{"compound": "hexagonal lanthanum(III) oxide", "space_group": "P-3m1, No. 164", "system": "v_O, O site with La coordination number 4 and average bond distance 2.39 Å, supercell moment 1 μB for charge -1, 2 μB for charge -2, metastable atomic arrangement for charge -1", "method": "DFT (r2SCAN)", "remark": "one charge is never the lowest (negative U); the spin is unsure; a real capture probably passes through an excited state; from an extrapolated curve; such barriers missed their lab check, and real ones can be far lower", "Marcus capture barrier (electron capture at charge -1) [eV]": 0.08}
{"compound": "ABC-type thermal ALD of Ru on Ru(0001) with CpRu(CO)2Et (A), O3 (B) and H2 (C)", "system": "doses: 10 Pa for 2 s then 100 Pa for 10 s then 100 Pa for 10 s, with 5 s purges", "method": "a mean-field microkinetic model on RPBE//rev-vdW-DF2 (worse than guessing on published processes)", "remark": "this model missed its lab check; the model has no sink for the precursor's carbon, so any that stays limits growth; self-limited growth", "net Ru growth per cycle (200 °C) [atoms/nm²]": 0.42, "net Ru growth per cycle (300 °C) [atoms/nm²]": 0.34}
{"compound": "ZrO2", "space_group": "Pca21", "system": "B on Zr's site", "method": "hybrid DFT (HSE06)", "remark": "not checked against measurements", "lowest stable charge [e]": -1}
{"compound": "amorphous Ga-Zn oxide (Ga:Zn = 1:2)", "system": "O atom (bonded to 1 Ga and 3 Zn; 2.91 Å from the defect) at interstitial H (charge +1; as a hydroxyl; nearest metals Zn at 2.5 Å, Zn at 2.5 Å, Zn at 2.7 Å, Zn at 2.9 Å and Zn at 3.2 Å)", "method": "LAK on r2SCAN geometries", "remark": "such values missed their lab check; a learned potential made the glass; includes a lasting rearrangement of the glass", "quadrupole coupling C_Q of ¹⁷O [MHz]": 1.73}